Q: What does r2SCAN+SOC give for trigonal YbZn$_{2}$As$_{2}$(11-20) surface (space group P-3m1, no. 164) (4.1 Å film)?
A: The conduction band minimum below the vacuum level is 3.1 eV.

Q: What does r²SCAN give for a (100) film of Ta$_{4}$Mo (about 11 Å thick ({210} on the underlying cubic axes), with Zr for the outermost Ta)?
A: The mean density of states in a window of roughly ±0.2 eV centred on E$_{F}$ is 1.099 states/eV per atom.

Task: estimate the GGA-PBEsol result for Sb substituting for Ge (site 2 of 3) in Sn3Si4Ge7 (space group R3) (1 in 14).
Answer: calculated width of the largest electronic gap close to E$_{F}$ 0.252 eV and calculated E$_{gap}$ (HOMO-LUMO) 0.000 eV

Task: estimate the GGA-PBEsol result for the (100) surface of YPd5Al2 (space group I4/mmm) (10.2 Å film).
Answer: calculated E$_{gap}$ 0.0 eV

Task: estimate the PBEsol+U result for Li substituting for Bi in MgBi2O6 (space group P42/mnm) (1 in 8).
Answer: net μ$_{spin}$ per cell 3.988 μB and highest spin moment of any atom 0.558 μB

Q: What does r2SCAN+SOC give for the (11-20) surface of La2Sc3 (space group R-3m) (5.1 Å film) (remark: doubtful: it includes the strain energy of another functional's geometry)?
A: The surface formation energy is 1.1 J/m2.

Task: estimate the r²SCAN result for a neutral H$_\text{i}$ center in tetragonal Sn$_{4}$S$_{5}$ (space group I4/m, no. 87) (36-atom cell).
Answer: max. displacement of host atoms 0.168 Å

Task: estimate the HSE06 result for orthorhombic Ca$_{3}$Zn$_{4}$(010) surface (space group Immm, no. 71) (6.6 Å film) (remark: doubtful: it includes the strain energy of another functional's geometry).
Answer: surface formation energy 0.8 J/m2

Task: estimate the HSE06 result for a neutral V$_\text{Au}$ center in tetragonal TiAuIn$_{2}$ (space group P4/mmm, no. 123) (32-atom cell, from the pure elements) (remark: doubtful: it includes the strain energy of another functional's geometry).
Answer: energy of formation 1.4 eV

Task: estimate the rVV10 result for a neutral O$_\text{i}$ center in trigonal Hf$_{3}$Zr$_{2}$S$_{6}$Se$_{4}$ (space group P3m1, no. 156) (45-atom cell, from the pure elements).
Answer: energy of formation -1.9 eV

Q: What does GGA-PBEsol give for Cu substituting for Cr in C15 NbCr2 (space group Fd-3m) (1 in 16)?
A: The substitutional energy is 0.6 eV.

Task: estimate the PET-OMat-S (machine-learned potential) result for hexagonal Co$_{4}$PdNi (space group P-6m2, no. 187).
Answer: formation enthalpy 0.0 eV per atom

Task: estimate the optB88-vdW result for orthorhombic CdPtRh$_{2}$O$_{6}$ (space group Cmmm, no. 65).
Answer: mean density of states in a window of roughly ±0.4 eV centred on E$_{F}$ 0.634 states/eV per atom

Q: What does GGA-PBEsol give for tetragonal FrLiZnPo$_{2}$ (space group I-4m2, no. 119)?
A: The C13 is 14.00 GPa, the C33 is 28.02 GPa, the C44 is 14.22 GPa, the Hill-averaged Poisson ratio is 0.244, the speed of sound (longitudinal, polycrystalline) is 2.308 km s⁻¹ and the S-wave velocity of the polycrystalline material is 1.344 km s⁻¹.

Task: estimate the rVV10 result for a S$_\text{Se}$ center (site 2 of 3) in monoclinic Ta$_{2}$PdSe$_{6}$ (space group C2/m, no. 12) (1 in 18).
Answer: substitutional energy -0.5 eV

Q: What does HLE16 give for P substituting for S in SrCuSF (space group P4/nmm) (1 in 8) (remark: doubtful)?
A: The net μ$_{spin}$ per cell is 0.328 μB and the highest spin moment of any atom is 0.072 μB.

Q: What does BLYP give for a Ga$_\text{Ni}$ center in tetragonal HfNi$_{2}$Si$_{2}$ (space group I4/mmm, no. 139) (1 in 10)?
A: The mean density of states in a window of roughly ±0.4 eV centred on E$_{F}$ is 0.434 states/eV per atom.

Task: estimate the WC result for chalcopyrite CuBSe$_{2}$(110) surface (3.7 Å film).
Answer: conduction band minimum below the vacuum level 3.7 eV

Task: estimate the MACE-MPA-0 (machine-learned potential) result for monoclinic BaSr$_{2}$IrO$_{6}$ (space group C2/m, no. 12).
Answer: ω$_{max}$(Γ) of the simulation cell 655.7 cm^-1

Task: estimate the HSE06 result for Sb substituting for Mg in Mg2C3 (space group C2/m) (1 in 24).
Answer: calculated width of the largest electronic gap close to E$_{F}$ 1.664 eV and calculated E$_{gap}$ (HOMO-LUMO) 0.000 eV

Task: estimate the HSE06 result for monoclinic MgBe$_{2}$Hg$_{9}$S$_{6}$Te$_{6}$ (space group Cm, no. 8).
Answer: formation enthalpy -0.4 eV per atom

Task: estimate the OFR2 result for a Pd$_\text{Au}$ center in trigonal Y$_{3}$Au$_{2}$Al$_{3}$ (space group P31m, no. 157) (1 in 6).
Answer: mean density of states in a window of roughly ±0.4 eV centred on E$_{F}$ 0.625 states/eV per atom

Task: estimate the LDA result for monoclinic Fe$_{4}$Pt$_{2}$Pd$_{3}$(100) surface (space group C2/m, no. 12) (8.0 Å film).
Answer: mean density of states in a window of roughly ±0.2 eV centred on E$_{F}$ 1.147 states/eV per atom, spin polarisation near the Fermi level -64.74 % and highest spin moment of any atom 3.058 μB

Q: What does TASK give for a sheet of orthorhombic TaPdTe$_{5}$ (space group Cmcm, no. 63) (1 layer)?
A: The mean density of states in a window of roughly ±0.2 eV centred on E$_{F}$ is 0.316 states/eV per atom.

Task: estimate the TASK result for trigonal Rb$_{2}$NaMnH$_{6}$(11-20) surface (space group P-3m1, no. 164) (5.9 Å film).
Answer: highest spin moment of any atom 3.759 μB

Q: What does r²SCAN give for a neutral Co vacancy (16-fold site) in NbCo5 (space group F-43m) (24-atom cell)?
A: The mean density of states in a window of roughly ±0.4 eV centred on E$_{F}$ is 1.042 states/eV per atom, the spin polarisation near the Fermi level is -58.80 %, the net μ$_{spin}$ per cell is 25.5 μB and the highest spin moment of any atom is 1.715 μB.

Task: estimate the GGA-PBEsol result for orthorhombic La$_{5}$NiTe$_{2}$ (space group Pbam, no. 55).
Answer: mean density of states in a window of roughly ±0.4 eV centred on E$_{F}$ 1.189 states/eV per atom

Task: estimate the SCAN+rVV10 result for a Pb$_\text{As}$ center in a sheet of SnAsTe$_{3}$ (1 in 7) (remark: doubtful: the cells may differ in a second way, such as a distortion that only some of them made, so their differences needn't come from the stated change).
Answer: E$_{vac}$ − E$_{F}$ 5.0 eV

Task: estimate the HLE16 result for monoclinic ordered SnS$_{0.2}$Se$_{0.8}$(110) surface (space group C2/m, no. 12) (7.9 Å film).
Answer: conduction band minimum below the vacuum level 4.3 eV

Task: estimate the LDA result for a Sb$_\text{Pb}$ center in tetragonal CaPb$_{4}$S$_{5}$ (space group I4/m, no. 87) (1 in 12).
Answer: calculated width of the largest electronic gap close to E$_{F}$ 0.774 eV and calculated E$_{gap}$ (HOMO-LUMO) 0.000 eV

Q: What does r²SCAN give for orthorhombic Rb$_{2}$Pd$_{3}$S$_{4}$(010) surface (space group Fddd, no. 70) (10.7 Å film)?
A: The surface formation energy is 0.9 J/m2.

Q: What does HSE06 give for monoclinic Zr$_{3}$C$_{2}$O(010) surface (space group C2/m, no. 12) (14.7 Å film)?
A: The E$_{vac}$ − E$_{F}$ is 2.5 eV.